LaCu₈Al₄ (space group I4/mmm) by DFT (r2SCAN) → shear modulus 56 GPa, Young's modulus 145 GPa
Zr₃Ga₃Al (space group C2/m), (312) facet by DFT (r2SCAN) → γ_surf 1.8 J/m2
BaCa2I6 (space group P-31m) by derived from HSE06, and from the study of self-trapping (r2SCAN+rVV10, with the carrier's self-interaction removed), with any spin-orbit correction → calculated separation of the self-trapped hole level from the CBM (any SOC correction included in the gap) 2.85 eV
CsMo6Te7 (space group R-3) by r2SCAN+rVV10 → total magnetic moment per atom 0.0 μB/atom
Cd₅Se₄S (space group P3m1) by r2SCAN+rVV10 → formation energy from the elements -0.7 eV per atom
RbCuTe₂ (space group P4/nmm) by r2SCAN+rVV10 → formation energy from the elements -0.6 eV per atom
Gd3BiO3 (space group C2/m) by DFT (r2SCAN) → elongation of the Wulff shape 1.02, flatness of the equilibrium crystal shape 1.148, largest {hkl} Wulff area fraction 42 %, average surface energy of the equilibrium crystal shape 0.77 J/m2, formation energy of a 5 nm nanoparticle -2.836 eV per atom, Wadell sphericity of the Wulff polyhedron 0.90
skippenite (Bi₂TeSe₂) (space group R3̄m) by HSE06+D3 → total magnetic moment per atom 0.0 μB/atom
ScAlCO (space group R3̄m), (011̄2) facet by r2SCAN+rVV10 → ionization potential 3.6 eV
Li₃₂Ta₃₁SbO₆₄ (space group P6̄m2) by hybrid DFT (HSE06) → calculated energy band gap 1.4 eV
BiCuTe₂ (space group Pnma), neutral Bi vacancy defect (Vac_Bi) by DFT (r2SCAN) → change in total supercell magnetisation on introducing a vacancy 0.00 Bohr magnetons
ScGe₂ (space group Cmcm), (130) facet by r2SCAN+rVV10 → E_vac − EF 4.2 eV
tetragonal InTe (space group I4/mcm) by r2SCAN+rVV10 → total magnetic moment per atom 0.0 μB/atom
Sn3O4 (space group P21/c) by DFT (r2SCAN) → bulk modulus K 33 GPa
Ga₃Se₄ (space group P4̄3m) by r2SCAN+rVV10 → V/N 25 Å3/atom
HgInAlS₄ (space group I4̄), (211) facet by r2SCAN+rVV10 (remark: perhaps lowered by a distortion) → γ_surf 0.6 J/m2